First-principles data

When Al24Pt9Y4(011) surface (space group No. 38) is calculated with DFT-r2SCAN, the γ_surf is 1.65 J m-2.
When Hg2AgBS4(120) surface (space group No. 31) is calculated with DFT-r2SCAN, the γ_surf is 0.21 J m-2.
When Ti2PSe2(0001) surface (space group No. 194) (another cut) is calculated with DFT-r2SCAN, the γ_surf is 0.06 J m-2.
When ordered In2Se2.5S0.5(201) surface (space group No. 12) is calculated with r²SCAN+rVV10, the γ_surf is 0.30 J m-2.
When Sn5Cu2Pt3Hf3Sc2(31-1) surface (space group No. 5) is calculated with DFT-r2SCAN, the γ_surf is 1.65 J m-2.
We ran r²SCAN+rVV10 on the (100) surface of K2Hf3Pd9As3P4 (space group P21/m) (another cut) and found that its γ_surf is 0.90 J m-2.
When the (001) surface of Ni2Pd3Pt5 (space group P4/mmm) is calculated with DFT-r2SCAN, the γ_surf is 1.76 J m-2.
When Ir2AlO6(11-1) surface (space group No. 14) is calculated with DFT-r2SCAN, the γ_surf is 1.60 J m-2.
When TlTe2(100) surface (space group No. 140) is calculated with DFT-r2SCAN (remark: perhaps lowered by a distortion), the γ_surf is 0.14 J m-2.
We ran DFT-r2SCAN on PtRuFeGe(012) surface (space group No. 31) and found that its γ_surf is 1.40 J m-2.
We ran DFT-r2SCAN on Hf2Ca3O7(100) surface (space group No. 36) and found that its γ_surf is 0.99 J m-2.
We ran r²SCAN+rVV10 on MgCs3I5(112) surface (space group No. 140) and found that its γ_surf is 0.22 J m-2.
We ran DFT-r2SCAN on the (20-1) surface of Cu2HgIn2S5 (space group Cm) and found that its γ_surf is 0.44 J m-2.
We ran r²SCAN+rVV10 on RuNb3(111) surface (space group No. 225) and found that its γ_surf is 3.24 J m-2.
We ran DFT-r2SCAN on NiCoNbTiSi2(011) surface (space group No. 26) (no spin) and found that its γ_surf is 2.65 J m-2.
When Sc2SiAs(111) surface (space group No. 63) is calculated with r²SCAN+rVV10, the γ_surf is 1.12 J m-2.
When ordered Ga1.75Al0.25O3(12-32) surface (space group No. 148) is calculated with r²SCAN+rVV10, the γ_surf is 1.80 J m-2.
When Sr3P2O(210) surface (space group No. 127) is calculated with DFT-r2SCAN (remark: may be polar), the γ_surf is 0.88 J m-2.
When ZrCa2O3(10-10) surface (space group No. 194) is calculated with DFT-r2SCAN, the γ_surf is 1.13 J m-2.
When the (10-13) surface of Na2Cd (space group P63/mmc) is calculated with r²SCAN+rVV10, the γ_surf is 0.24 J m-2.
We ran r²SCAN+U on the (100) surface of LiCrF6 (space group R-3) and found that its γ_surf is 0.13 J m-2.
We ran r²SCAN+rVV10 on the (110) surface of BiHf7Si7BO32 (space group P-42m) (remark: may be polar) and found that its γ_surf is 1.28 J m-2.
When Sn6Ni7Zr6(11-20) surface (space group No. 156) (no spin) is calculated with DFT-r2SCAN, the γ_surf is 1.91 J m-2.
We ran DFT-r2SCAN on Sn3GaPd2(021) surface (space group No. 54) and found that its γ_surf is 0.73 J m-2.
When Ta2LuB6(10-12) surface (space group No. 166) is calculated with DFT-r2SCAN, the γ_surf is 2.49 J m-2.
We ran DFT-r2SCAN on SnRu4Hf2Ge(111) surface (space group No. 123) and found that its γ_surf is 2.45 J m-2.
We ran DFT-r2SCAN on perovskite NiNdO3(010) surface (space group No. 62) and found that its γ_surf is 1.79 J m-2.
When Mo3S3Br(01-12) surface (space group No. 148) is calculated with DFT-r2SCAN, the γ_surf is 0.46 J m-2.
When PdSc(221) surface (space group No. 221) is calculated with DFT-r2SCAN, the γ_surf is 1.45 J m-2.
We ran DFT-r2SCAN on AlMg13Te7Se7(01-12) surface (space group No. 146) and found that its γ_surf is 0.47 J m-2.
When the (0001) surface of Ti2W2AlC3 (space group P63/mmc) is calculated with DFT-r2SCAN, the γ_surf is 2.44 J m-2.
When ordered GeSe0.5S0.5(10-17) surface (space group No. 160) is calculated with r²SCAN+rVV10, the γ_surf is 0.36 J m-2.